Computed values

compound	symmetry	system	functional	remark	result
rhombohedral GaAlO₃	R3m, No. 160	pressurized to 2 GPa	rev-vdW-DF2	-	mean atomic volume 9.9 Å3/atom
hexagonal RuSi₂Al₆	P6̄2m, No. 189	-	TM	-	E_form -0.19 eV atom⁻¹
monoclinic InAl₃N₂As₂	Cm, No. 8	at the lattice parameters of GaAl₃N₂As₂	DFT (PBEsol)	-	frequency of the lowest Γ-point optical mode (negative values denote imaginary frequencies) -38.15 cm⁻¹
tetragonal Al₄SnSiTe₂	I4̄, No. 82	-	r2SCAN meta-GGA	doubtful	static dielectric constant κ 12.8
RbLiCl2	P4/nmm	+2.4% uniaxial strain along [001]	r2SCAN meta-GGA	without LO-TO splitting	ω_max(Γ) 379 cm⁻¹
orthorhombic NaSe₃	Imm2, No. 44	-	HSE06 hybrid DFT	-	computed energy gap 0.00 eV
L12 Pd3Sn	Pm-3m	+2% biaxial strain in the (110) plane	MACE-MPA-0 (machine-learned potential)	-	E_strained − E_unstrained 9.855 meV atom⁻¹; mean in-plane stress (negative in compression) 4.676 GPa
In2AlSb3	P3m1	-	r2SCAN+SOC	-	mean atomic volume 33.2 Å3/atom
Hg4STe3	R3m	-	PET-OMat-S (machine-learned potential)	without LO-TO splitting	ω_max(Γ) 222 cm⁻¹
tetragonal Mg₂SeTe	P4/mmm, No. 123	-	rMS-RPBEl	-	energy relative to the P3m1 phase 82.10 meV atom⁻¹
hexagonal manganese germanium nitride	P6₃/mmc, No. 194	-	PET-OMat-S (machine-learned potential)	-	elastic stiffness constant C44 123.4 GPa; Poisson's ratio (Hill) 0.218; polycrystalline longitudinal elastic wave velocity v_l 6.942 km/s; speed of sound (shear waves, polycrystal) 4.169 km/s; θ_D from elastic constants 619.8 K
monoclinic BaCaBiTaO₆	Cm, No. 8	-	DFT (PBEsol)	-	electron effective mass m* 0.70 m0